ordered Mg0.0625Zn0.9375BeSe2 [I-4, #82] by B3LYP => net spin moment 0.0 μB/atom
Co19Si8B4 [C2, #5], (111)-oriented surface by r²SCAN => r²SCAN adsorption energy of H2O -0.71 eV, r²SCAN adsorption energy of NH3 -1.15 eV, H2O adsorption energy minus NH3 adsorption energy with the r2SCAN meta-GGA functional 0.446 eV